Calculated properties

Task: estimate the r²SCAN result for Mn₃LiO₄ (Immm).
Answer: magnetization M 0.00 μ_B/atom